Simulation summary

Calculations on a sheet of HfZrSnSe6 with r2SCAN+rVV10 (remark: doubtful: it includes the strain energy of another functional's geometry) yield an enthalpy of formation of -1.06 eV/atom. With r2SCAN meta-GGA, we obtain for TaN (P6₃/mmc, hexagonal) ((11-20)-plane biaxial strain: -1%) a D(E) averaged from about 0.2 eV below to about 0.2 eV above EF of 0.143 states/eV per atom, a total energy per atom referenced to zero strain of 5.010 meV/atom and an average of the two in-plane principal stresses (tension taken as positive) of -7.334 GPa. With PET-MAD-S 1.6 (machine-learned potential), we obtain for cubic double perovskite InAgCs₂Br₆ (at a pressure of 3 GPa) a V/N of 30.8 Å³ per atom. With PBE+D3(BJ), we obtain for ZnHgS₂ (P6₃mc, hexagonal) an enthalpy of formation of -0.53 eV/atom.